Task: estimate the DFT (r2SCAN) result for an O atom (bonded to 3 In; 3.31 Å from the defect) at interstitial H (charge -1; as a hydroxyl; nearest metals Ga at 2.5 Å, In at 2.6 Å, In at 2.9 Å, Ga at 2.9 Å and In at 3.0 Å) in amorphous InGaZnO4 of low density (5.24 g/cm³) (remark: such values missed their lab check; a learned potential made the glass; metals trap two of the electrons, and in HSE06 such forms are almost never as stable as charge +1; includes a lasting rearrangement of the glass).
Answer: quadrupole coupling C_Q of ¹⁷O 5.89 MHz and field-gradient asymmetry η 0.46